Calculated properties

We ran rev-vdW-DF2 on a sheet of rhombohedral GeSe (R3m) (3 layers) and found that its average distance from each atom to its closest neighbor is 2.588 Å, its distance between the outermost atomic planes is 9.182 Å and its average layer spacing d_avg is 3.892 Å.